GGA-PBEsol run on BaZrN2 in R-3m finished: density of states within about 0.2 eV of the Fermi level = 0.174 states/eV per atom, mean Fermi velocity = 2.870 10⁵ m/s, shear modulus (Hill average) = 93.74 GPa, Young's modulus (Hill average) = 232.7 GPa, elastic constant C11 = 275.5 GPa, elastic constant C12 = 78.79 GPa
r2SCAN meta-GGA run on Ca2LaInSi in I4mm finished: density of states within about 0.2 eV of the Fermi level = 0.949 states/eV per atom
HSE12 run on Ti5Al2C3 in R-3m finished: density of states within about 0.2 eV of the Fermi level = 0.209 states/eV per atom
r2SCAN meta-GGA run on SrPdPb3 in I4mm (remark: doubtful) finished: density of states within about 0.2 eV of the Fermi level = 0.349 states/eV per atom
r2SCAN meta-GGA run on Sc4ZrFe5 in P4/mmm, at 6 GPa finished: density of states within about 0.2 eV of the Fermi level = 0.751 states/eV per atom, shear modulus (Hill average) = 51.48 GPa, Young's modulus (Hill average) = 134.6 GPa, elastic constant C11 = 165.5 GPa, elastic constant C12 = 81.87 GPa, elastic constant C13 = 87.53 GPa
MS1 run on MgIr2Al2 in Pmmn finished: density of states within about 0.2 eV of the Fermi level = 0.283 states/eV per atom
MVS run on Ge3S2Te4 in P3m1, +1% (0001) biaxial strain, out-of-plane dimension fixed finished: density of states within about 0.2 eV of the Fermi level = 0.454 states/eV per atom
GGA-PBEsol run on CoIrAgCu in Pmm2 finished: density of states within about 0.2 eV of the Fermi level = 1.136 states/eV per atom, mean Fermi velocity = 2.763 10⁵ m/s, spin polarisation near the Fermi level = -50.89 %, shear modulus (Hill average) = 60.84 GPa, Young's modulus (Hill average) = 165.8 GPa, largest spin moment on one atom = 1.565 μB
GGA-PBEsol run on Y3Ir in Cmcm, in the unit cell of Y3Ni (remark: doubtful: the average over energy may be far from the value at the Fermi level itself, and can even change the other way) finished: density of states within about 0.2 eV of the Fermi level = 1.217 states/eV per atom
HSE06 hybrid DFT run on SrPdCuZn in R3m, in the unit cell of SrNiCuZn finished: density of states within about 0.2 eV of the Fermi level = 0.338 states/eV per atom, mean Fermi velocity = 7.535 10⁵ m/s
LAK run on Co4PtFe in Pmm2 finished: density of states within about 0.2 eV of the Fermi level = 0.671 states/eV per atom, spin polarisation near the Fermi level = -65.19 %, largest spin moment on one atom = 3.083 μB
PBEsol+SOC run on FeIr2Al4 in I4/mmm finished: density of states within about 0.2 eV of the Fermi level = 0.301 states/eV per atom
GGA-PBEsol run on La3Fe2O3P2 in I4/mmm, +4.5% shear deformation between [100] and [001] finished: density of states within about 0.2 eV of the Fermi level = 0.382 states/eV per atom, energy relative to the unstrained cell = 5.701 meV/atom, shear stress = 2.783 GPa
r2SCAN meta-GGA run on BaLaTi2C5 in P4/mmm finished: density of states within about 0.2 eV of the Fermi level = 0.428 states/eV per atom, shear modulus (Hill average) = 57.23 GPa, Young's modulus (Hill average) = 148.4 GPa, elastic constant C11 = 259.9 GPa, elastic constant C12 = 51.30 GPa, elastic constant C13 = 82.41 GPa
HLE17 run on Sc5Sb4S in I4/mmm finished: density of states within about 0.2 eV of the Fermi level = 0.331 states/eV per atom
PBEsol+SOC run on UCo4Sn in F-43m, +1% strain applied along the [111] axis finished: density of states within about 0.2 eV of the Fermi level = 1.233 states/eV per atom, energy relative to the unstrained cell = 0.868 meV/atom, uniaxial stress, positive in tension = 2.005 GPa